Q: What does r²SCAN+rVV10 with HSE06 band edges give for ScAlN2(010) [wurtzite (10-10)] covered by PbSe(100)?
A: The valence band offset (PbSe relative to ScAlN2) is 1.23 eV and the conduction band offset (PbSe relative to ScAlN2) is -2.67 eV.

Task: estimate the r²SCAN+rVV10 with HSE06 band edges result for MgGeP2(100) covered by ZnAs2(100).
Answer: valence band offset (ZnAs2 relative to MgGeP2) 0.541 eV and conduction band offset (ZnAs2 relative to MgGeP2) -0.664 eV

Q: What does r²SCAN+rVV10 with HSE06 band edges give for R-3m NaScO2(0001) on I-42d CuAlSe2(101)?
A: The valence band offset (NaScO2 relative to CuAlSe2) is 1.15 eV and the conduction band offset (NaScO2 relative to CuAlSe2) is 4.63 eV.

Task: estimate the r²SCAN+rVV10 with HSE06 band edges result for CsAuCl3(100) covered by PbS(110), lattice match 2.
Answer: valence band offset (PbS relative to CsAuCl3) 0.916 eV and conduction band offset (PbS relative to CsAuCl3) 0.520 eV

Task: estimate the r²SCAN+rVV10 with HSE06 band edges result for P4/nmm PbBrF(001) on Pm-3m SrTiO3(100).
Answer: valence band offset (PbBrF relative to SrTiO3) -0.446 eV and conduction band offset (PbBrF relative to SrTiO3) -0.520 eV

Q: What does r²SCAN+rVV10 with HSE06 band edges give for AlAs(110) covered by GaAs(110)?
A: The valence band offset (GaAs relative to AlAs) is 0.645 eV and the conduction band offset (GaAs relative to AlAs) is -0.0289 eV.
In the lab, the interface of GaAs with AlAs shows a valence band offset of 0.56 eV (GaAs's edge is the higher) and a conduction band offset of 0.29 eV (AlAs's edge is the higher, 300 K).

Task: estimate the r²SCAN+rVV10 with HSE06 band edges result for NaF(100) covered by Rb2ZnCl4(001).
Answer: valence band offset (Rb2ZnCl4 relative to NaF) 1.29 eV and conduction band offset (Rb2ZnCl4 relative to NaF) -1.58 eV

Task: estimate the r²SCAN+rVV10 with HSE06 band edges result for I4/mmm Ca2ZnN2(001) on F-43m GaSb(110).
Answer: valence band offset (Ca2ZnN2 relative to GaSb) -0.283 eV and conduction band offset (Ca2ZnN2 relative to GaSb) 0.702 eV

Task: estimate the r²SCAN+rVV10 with HSE06 band edges result for AlSb(110) covered by Si2CN4(100).
Answer: valence band offset (Si2CN4 relative to AlSb) -2.21 eV and conduction band offset (Si2CN4 relative to AlSb) 2.01 eV

Q: What does r²SCAN+rVV10 with HSE06 band edges give for WSe2(0001) covered by RbAgO(100)?
A: The valence band offset (RbAgO relative to WSe2) is 0.356 eV and the conduction band offset (RbAgO relative to WSe2) is 1.82 eV.

Task: estimate the r²SCAN+rVV10 with HSE06 band edges result for InGa3N4(010) [wurtzite (11-20)] covered by ZnGa2O4(111).
Answer: valence band offset (ZnGa2O4 relative to InGa3N4) -1.29 eV and conduction band offset (ZnGa2O4 relative to InGa3N4) 0.945 eV

Task: estimate the r²SCAN+rVV10 with HSE06 band edges result for CuGaSe2(110) covered by RbLaS2(10-11).
Answer: valence band offset (RbLaS2 relative to CuGaSe2) -1.10 eV and conduction band offset (RbLaS2 relative to CuGaSe2) 0.963 eV

Q: What does r²SCAN+rVV10 with HSE06 band edges give for Pbam Pb3O4(100) on P42/mnm SnO2(110)?
A: The valence band offset (Pb3O4 relative to SnO2) is 1.80 eV and the conduction band offset (Pb3O4 relative to SnO2) is 0.691 eV.

Task: estimate the r²SCAN+rVV10 with HSE06 band edges result for Pnnm FeAs2(001) on I4/m CsAgO(101), fit 2.
Answer: valence band offset (FeAs2 relative to CsAgO) 1.08 eV and conduction band offset (FeAs2 relative to CsAgO) -0.328 eV

Task: estimate the r²SCAN+rVV10 with HSE06 band edges result for Bi2TeO6(010) covered by BaMoO4(001).
Answer: valence band offset (BaMoO4 relative to Bi2TeO6) -0.952 eV and conduction band offset (BaMoO4 relative to Bi2TeO6) 1.61 eV

Task: estimate the r²SCAN+rVV10 with HSE06 band edges result for P42/mnm TiO2(100) on P-31m BaSb2O6(11-20).
Answer: valence band offset (TiO2 relative to BaSb2O6) 1.63 eV and conduction band offset (TiO2 relative to BaSb2O6) 0.144 eV